{"compound": "Co₃Fe₃Ni₂", "space_group": "Pmmm, orthorhombic", "method": "optB88-vdW", "total magnetic moment per atom [μB/atom]": 1.73}
{"compound": "Ge₃Mo₂Si₅Ta₂", "space_group": "Amm2, orthorhombic", "method": "AM05", "near-Fermi-level density of states (DOS, window half-width ≈ 0.4 eV) [states/eV per atom]": 0.277}
{"compound": "AuIn3", "space_group": "C2/m", "system": "-1.5% biaxial strain in the (001) plane", "method": "PBEsol", "remark": "doubtful", "mean Fermi speed [10⁵ m/s]": 9.698, "E_strained − E_unstrained [meV atom⁻¹]": 1.860}
{"compound": "NbO₆Sr₂V", "space_group": "P4/mmm, tetragonal", "system": "-1.5% (001) biaxial strain", "method": "PET-OMat-S (machine-learned potential)", "volume per atom [Å^3/atom]": 12.8}
{"compound": "GeO₆Si₂", "space_group": "C222, orthorhombic", "system": "uniaxially strained by +1% along [010]", "method": "HSEsol", "theoretical band gap [eV]": 6.12}
{"compound": "Co₆Pd", "space_group": "P3̄m1, trigonal", "system": "-0.75% (0001) biaxial strain", "method": "MEAM (force field)", "volume per atom [Å^3/atom]": 11.6}
{"compound": "Cr₅Li₄O₁₆Sn₃", "space_group": "Cm, monoclinic", "method": "PBE+U", "formation energy per atom [eV per atom]": -2.23}
{"compound": "iron", "space_group": "Fm3̄m, cubic", "method": "PBEsol", "remark": "doubtful", "C11 [GPa]": 454.2, "C12 [GPa]": 222.7, "largest on-site spin moment [μ_B]": 0.414, "Poisson's ratio νH in the Hill approximation": 0.240, "polycrystalline longitudinal sound velocity [km/s]": 7.669, "measured": "Fe (Im-3m): Poisson's ratio 0.3 (298 K), longitudinal speed of sound 5950 m/s (polycrystal, electrolytic); Fe (γ, Fm-3m): ordered moment 0.7 μB (for Fe, neutron diffraction)"}
{"compound": "SSeTi", "space_group": "C2/m, monoclinic", "method": "rev-vdW-DF2", "volume per atom [Å^3/atom]": 20.5}
{"compound": "w-indium nitride", "method": "PBE+D3(BJ)", "compression modulus [GPa]": 131, "measured": "bulk modulus 125 GPa (wurtzite, X-ray diffraction)"}
{"compound": "hafnium tetrachloride", "space_group": "P2/c, monoclinic", "method": "PBE+D3(BJ)", "CBM effective mass [m_0]": 2.66}
{"compound": "Cd2GeSiO6", "space_group": "R3", "system": "+0.8% uniaxial strain along [0001]", "method": "r²SCAN", "lowest Γ-point phonon frequency excluding acoustic modes (imaginary reported as negative) [cm^-1]": 115.7, "average ε∞": 4.003, "long-wavelength index of refraction (isotropic average)": 2.001, "optical anisotropy Δn (ne − no)": 0.060}
{"compound": "tungsten disulfide", "system": "2D form, biaxial strain ε∥ = +2%", "method": "PET-MAD-S 1.6 (machine-learned potential)", "lowest Γ-point phonon frequency excluding acoustic modes (imaginary reported as negative) [cm^-1]": 254.5}
{"compound": "MgO₁₀Sr₄Ti₃", "space_group": "I4̄m2, tetragonal", "method": "MACE-MPA-0 (machine-learned potential)", "formation energy per atom [eV per atom]": -2.92}
{"compound": "SnGe4Se5", "space_group": "R3m", "method": "PET-OMat-S (machine-learned potential)", "remark": "without LO-TO splitting", "top zone-centre optical mode [cm^-1]": 207}
{"compound": "MoW", "space_group": "Imma, orthorhombic", "system": "uniaxially strained by +1.2% along [010]", "method": "PET-MAD-S 1.6 (machine-learned potential)", "E_strained − E_unstrained [meV atom⁻¹]": 1.917, "uniaxial normal stress (compression negative) [GPa]": 3.227}
{"compound": "Fe₂Ni₄PdPt", "space_group": "Amm2, orthorhombic", "system": "uniaxially strained by -1.5% along [001]", "method": "PBEsol", "near-Fermi-level density of states (DOS, window half-width ≈ 0.2 eV) [states/eV per atom]": 0.836, "electron spin polarization in an energy window around EF [%]": -61.60, "largest on-site spin moment [μ_B]": 2.951, "E_strained − E_unstrained [meV atom⁻¹]": 1.389, "uniaxial normal stress (compression negative) [GPa]": -2.436}
{"compound": "BiCu₃Mn₃Sb₂", "space_group": "P3m1, trigonal", "method": "PBEsol", "formation energy per atom [eV per atom]": 0.22}
{"compound": "InN₂Tl", "space_group": "P3m1, trigonal", "method": "PET-MAD-S 1.6 (machine-learned potential)", "arithmetic mean of the Voigt and Reuss shear moduli [GPa]": 43.56, "aggregate Young's modulus Y (VRH) [GPa]": 116.3, "C11 [GPa]": 183.0, "C12 [GPa]": 95.75, "C13 [GPa]": 76.76, "C33 [GPa]": 192.1}
{"compound": "CdO₂Zn", "space_group": "P4̄m2, tetragonal", "system": "uniaxially strained by -0.75% along [100]", "method": "PBEsol", "lowest Γ-point phonon frequency excluding acoustic modes (imaginary reported as negative) [cm^-1]": 91.33}
{"compound": "CsCl-type LuMg", "method": "PET-MAD-S 1.6 (machine-learned potential)", "arithmetic mean of the Voigt and Reuss shear moduli [GPa]": 29.56, "aggregate Young's modulus Y (VRH) [GPa]": 72.68, "C11 [GPa]": 66.66, "C12 [GPa]": 33.81, "C44 [GPa]": 43.79, "Poisson's ratio νH in the Hill approximation": 0.229}
{"compound": "Hf₂KLaO₆", "space_group": "P4/mmm, tetragonal", "system": "external pressure of 1.5 GPa", "method": "PBEsol+D3(BJ)-ATM", "remark": "without LO-TO splitting", "top zone-centre optical mode [cm^-1]": 801}
{"compound": "cubic calcium fluoride", "method": "GW (G₀W₀@PBE)", "theoretical band gap [eV]": 10.72, "measured": "band gap 12.2 eV"}
{"compound": "PbSSe₂TeZn₃", "space_group": "Pm, monoclinic", "method": "PBE", "volume per atom [Å^3/atom]": 27.6}